First-principles data

| formula | space group | case | theory | remark | result |
|---|---|---|---|---|---|
| (041) NaCuZrS3 surface | Cmcm, No. 63 | - | DFT (r2SCAN) | perhaps lowered by a distortion | surface energy per unit area 0.48 J m⁻² |
| MoPd7 | I4/mmm | - | revTPSS | - | net spin moment 0.00 μB per atom |
| HfTe5 | Cmcm | - | r²SCAN+rVV10 | - | visible light transmittance of a film 10 nm thick 47 %; Q_LSP (−ε′/ε″) at 633 nm 0.00; reflectance R at λ = 633 nm 48 %; difference in %R between polarizations (λ = 633 nm) 33 points |
| La5Ag2 | C2/c, No. 15 | NSP calculation | DFT (r2SCAN) | - | crystal density 6.52 g/cc; energy of cohesion 3.74 eV atom⁻¹; DOS(EF) 0.951 per eV per atom |